Computed values

HSE06 predicts that a near-interface V_C at the polar faces of 4H-SiC under nitrided SiO₂ (0.8 Å into the 4H-SiC from interface 2, the C face, (000-1), of 4H-SiC against nitrided SiO2, at a site bonded to 1 O + 3 Si) (remark: one site in one model) has a net spin moment of the cell at charge -2 of 0.00 μ_B and a shortest O–Si separation across the vacancy, charge state -2 of 1.71 Å.
r2SCAN+rVV10 predicts that one CO2 molecule in TiSi₂O₆ with an amorphous structure (most favorable site in one cell, center to nearest glass atom 3.05 Å before insertion, shortest contact after insertion 3.04 Å for O–O, no thermal motion) (remark: a learned potential made the glass; for the intact gas, which may also react with the glass) has a 7th highest harmonic vibrational wavenumber of the guest in the rigid glass of 70 cm⁻¹ and a 8th highest harmonic vibrational wavenumber of the guest in the rigid glass of 50 cm⁻¹.
HISS gives a threefold-coordinated Si with two O and one Si neighbours and an unpaired dangling bond, near the SiO₂/Si(111) interface (1.4 Å into the amorphous SiO2 from interface 1, total charge +1, reaction: Si-H + H in a bond of the channel → bare Si + H2) (remark: one path at one site in one model; the same calculation in HSE06 missed its lab check) an energy at the top of the reaction barrier, taking an isolated uncharged dangling bond plus free H₂ plus a hole at the silicon valence-band top as zero of 0.32 eV and an energy of the reaction end point, taking the isolated charge-neutral dangling bond plus H₂(g) plus a hole at the silicon VBM as zero of -0.92 eV.
PBEsol (partly with r2SCAN force constants) + T-matrix and Boltzmann transport gives interstitial B in ZnInGaO4 (R3m) (ordered model, charge +3, no free-carrier scattering, 1e20 defects/cm³) (remark: the same calculation in r2SCAN missed its lab check on dopants that give free carriers; the defect's scattering is probably a little low; the real, disordered material conducts heat much less well) a mean inverse phonon lifetime at 0.5 THz from defect-induced force-constant changes alone of 0.33 ns⁻¹, a mean inverse phonon lifetime at 1 THz from defect-induced force-constant changes alone of 8.4 ns⁻¹, a mean inverse phonon lifetime at 1.5 THz from defect-induced force-constant changes alone of 97 ns⁻¹, a mean inverse phonon lifetime at 2 THz from defect-induced force-constant changes alone of 200 ns⁻¹, a mean inverse phonon lifetime at 3 THz from defect-induced force-constant changes alone of 120 ns⁻¹ and a mean inverse phonon lifetime at 4 THz from defect-induced force-constant changes alone of 120 ns⁻¹.
r2SCAN+rVV10 predicts that the reaction N2H4(g) → N2H3* + H* (dissociative adsorption; N2H3 goes to the In atom and H to the N atom) at two bonded surface atoms (bare In and bare N) on clean (11-20) face of InN (cell cross-section 1.40 nm² parallel to the surface) (remark: this method missed its lab check on barriers; a higher saddle may lie on the way) has an activation energy with respect to the adsorbed reactant of 1.17 eV, a ΔE‡ measured from the infinitely separated reactants of -0.89 eV and a reverse barrier relative to an intermediate state of 0.59 eV.
optB88-vdW on rev-vdW-DF2 geometries predicts that an ordered monolayer of the alcohol C10H5F17O (R-OH → RO* + H*, R = 1H,1H,2H,2H-perfluorodecyl, H* on a surface anion) on bare AlN(10-10) (2.59 molecules per nm², 2 per cell) (remark: this kind of calculation missed its lab check; such changes were mostly too negative) has a work function shift relative to the uncoated surface, from the vacuum potential step in the absence of band bending of -0.66 eV.
rev-vdW-DF2 predicts that the reaction HfHCp(NH)Cl* → HfH(NH)Cl* + (Cp)* on Hf/N-terminated HfN(100) (remark: this method puts whole depositions too far uphill) has a ΔEr (each adsorbed species calculated separately) of 0.45 eV.
r2SCAN predicts that missing O atom near the interface of a HfSiO₄ film on Si(001) (7.1 Å into the amorphous HfSiO4 from interface 1, the upper (001) face of Si against HfSiO4, total charge 0, reaction: the O vacancy + H2 → 2 H on its cations) (remark: one path at one site in one model; not checked against measurements) has an ETS − EIS of 0.64 eV, a reverse reaction barrier of 1.14 eV and an EFS − EIS of -0.49 eV.